Calculated properties

When monoclinic ZrCS (#12) ((001) plane strained biaxially by -2%) is calculated with PBE, the V/N is 14.8 A^3/atom.

We ran PBE+D3(BJ) on trigonal MgAl₂SiO₆ (#164) ((0001) plane strained biaxially by -3%) and found that its effective mass of electrons is 0.49 mₑ.

When monoclinic In₂GeHfO₇ (#8) is calculated with PBE, the mean Hf-site bond distance (CN = 4) is 1.982 angstrom.

When trigonal ordered MoSe₀.₅Te₁.₅ (#156) (external pressure of 1 GPa) is calculated with rev-vdW-DF2, the dilatation ΔV/V is -2.368 %.

As measured, unstrained SrTiO3 (cubic perovskite, Pm-3m) has a smallest direct gap of 3.75 eV (Γ-Γ). When orthorhombic SrTiO₃ (#38) (in the BaTiO₃ lattice) is calculated with HSEsol, the calculated smallest valence-to-conduction band gap at the same k-point is 4.511 eV.

When orthorhombic Mo₃ReS₈ (#44) (external pressure of 3 GPa) is calculated with PBE+D3(BJ), the V/N is 16.3 A^3/atom.

When CdZnS2 (P-4m2) is calculated with LDA, the G_VRH is 26.24 GPa, the modulus of elasticity (Hill average) is 70.71 GPa, the C11 is 118.9 GPa, the C12 is 43.03 GPa and the C13 is 67.52 GPa.

When GeSiO4 (P21) (-1% biaxial strain in the (001) plane) is calculated with PET-OMat-S (machine-learned potential), the lowest zone-centre optic mode frequency (negative when imaginary) is 72.20 cm-1.